Simulation summary

1. AgGe$_2$As$_3$ (Cc): r2SCAN-L calculated energy band gap 0.00 eV
2. LuSF (R-3m), (11-20) surface, 7.8 Å film: r²SCAN E$_{vac}$ − E$_{CBM}$ 2.74 eV